Crystal	Space group	Case	Method	Remark	300 K Seebeck coefficient when doped to 1e+18 carriers per cubic centimeter [uV/K]	300 K Seebeck coefficient when doped to 1e+19 carriers per cubic centimeter [uV/K]	300 K Seebeck coefficient when doped to 1e+20 carriers per cubic centimeter [uV/K]	300 K Seebeck coefficient when doped to 1e+21 carriers per cubic centimeter [uV/K]
triclinic BaCu₂P₂S₆	P-1	hole-type charge carriers	r2SCAN with spin–orbit coupling	-	657	460	272	105
monoclinic Ba₂SiTe₄	P2₁/m	electrons as charge carriers	HSE06 with spin–orbit coupling	-	-506	-313	-138	-22
cubic NbIrSn	F-43m	hole-type charge carriers	r2SCAN with spin–orbit coupling	The undoped crystal's own electrons and holes change the coefficient by 10 μV/K or more up to 10¹⁸ per cm³ at 600 K and up to 10¹⁹ at 900 K, and the second set's often at heavier doping and lower temperature too. Those values, of which some even have their sign reversed, hang on the gap, and on giving electrons and holes the same relaxation time. HSE06 gives these bands a gap of 1.24 eV	636	438	249	108
hexagonal CsLi(NH₂)₂	P6₂22	hole-type charge carriers	r2SCAN with spin–orbit coupling	The holes are so heavy that they may hop rather than move in bands, which the calculation assumes	773	574	375	168
monoclinic NbBr₄ (niobium(IV) bromide)	C2/m	hole-type charge carriers	HSE06 with spin–orbit coupling	The holes are so heavy that they may hop rather than move in bands, which the calculation assumes	761	562	363	155
Sr2ZnWO6	I4/m	holes	r2SCAN with spin–orbit coupling	-	679	482	293	135
Ba4CaF10	I4/m	holes	r2SCAN with spin–orbit coupling	The holes are so heavy that they may hop rather than move in bands, which the calculation assumes	817	618	420	221
orthorhombic RbAsO₂ (rubidium metaarsenite)	Pbcm	electrons as charge carriers	HSE06 with spin–orbit coupling	-	-726	-528	-330	-137